DFT results

r²SCAN gives Rb2CdO2 [C2/c, No. 15] a net magnetic moment of 0.00 μB/atom. r²SCAN predicts that MgTiCu [P4/nmm, No. 129] has a net magnetic moment of 0.00 μB/atom. HSE06 predicts that NaSnOF3 [Pnma] has a net magnetic moment of 0.00 μB/atom. HSE06 gives BaCu2GeSe2S2 [P3_121, No. 152] a net magnetic moment of 0.00 μB/atom. r2SCAN+rVV10 predicts that needle-like SrHfSe3 [Pnma] has a net magnetic moment of 0.00 μB/atom. PBEsol predicts that AgHf8C4Br8 [P-3m1] has a net magnetic moment of 0.00 μB/atom. r²SCAN gives BaCe(O2)3 [Pm-3, No. 200] a net magnetic moment of 0.00 μB/atom. r²SCAN predicts that Sc2Hf2ZrSi3 [P4/mbm, No. 127] (remark: the magnetic order is undecided) has a net magnetic moment of 0.29 μB/atom.